Computed values

r²SCAN run on tetragonal Ti2FePtSb2 in I-42d, #122 (remark: doubtful) finished: average electron effective mass = 0.68 m_0
DFT-LDA run on monoclinic CaMnCl6 in C2, #5 finished: average electron effective mass = 1.63 m_0
LDA+U run on triclinic NbV3O10 in P1, #1 finished: average electron effective mass = 1.73 m_0
r²SCAN run on tetragonal Cs2Rb2OAt2 in I4/mmm, #139 finished: average electron effective mass = 0.31 m_0
r²SCAN run on monoclinic Ti3Fe5RuSiGe2 in Cm, #8 (remark: doubtful) finished: average electron effective mass = 2.30 m_0
WC run on orthorhombic ordered Rb0.75K0.25Na0.5Li0.5Te in Fmm2, #42 finished: average electron effective mass = 0.22 m_0
GGA-PBEsol run on tetragonal RbNa2TaSe4 in I-42m, #121 finished: average electron effective mass = 0.96 m_0
GGA-PBEsol run on monoclinic InAl2As3 in Cc, #9 finished: average electron effective mass = 0.07 m_0
DFT-LDA run on monoclinic ordered PbS0.6Se0.4 in C2/m, #12 (remark: doubtful: the gap is so narrow that the bands may be inverted) finished: average electron effective mass = 0.12 m_0
rVV10 run on monoclinic Sn2ZrF8 in C2/m, #12, 2D sheet, 1 monolayer (remark: doubtful) finished: average electron effective mass = 1.60 m_0
mTASK run on tetragonal ordered Mg0.2Cd0.8O in I-4, #82 finished: average electron effective mass = 0.24 m_0
r²SCAN run on SrPb2O2Cl2 in C2/m finished: average electron effective mass = 0.58 m_0
r2SCAN+rVV10 run on trigonal SrPtTeO6 in P312, #149 finished: average electron effective mass = 2.56 m_0
r²SCAN run on triclinic ordered Al0.5Ga0.5NbO4 in P-1, #2 finished: average electron effective mass = 1.28 m_0
GGA-PBEsol run on Nb4Co4SiGe3 in P-43m finished: average electron effective mass = 0.23 m_0
GGA-PBEsol run on AlIn2GaTeSeS2 in Pm finished: average electron effective mass = 0.31 m_0